DFT results

Calculations on the band of the O-H stretch of hydrogen-bonded OH bonded to Si (one mode per cell) at the reacting site after the step O-HfI3* + H2S → O-HfI2(SH)* + HI (earlier: HfI4 binds at O-H and loses I as HI) on α-cristobalite SiO2(101) with 4.9 single silanols per nm² (1.6 nm² cell) with r2SCAN+rVV10 (remark: such values missed their lab check in r2SCAN+rVV10; the product may have lower forms) yield a harmonic frequency of 3424 cm-1 and a harmonic frequency of the deuterated isotopologue (D replacing H) of 2496 cm-1.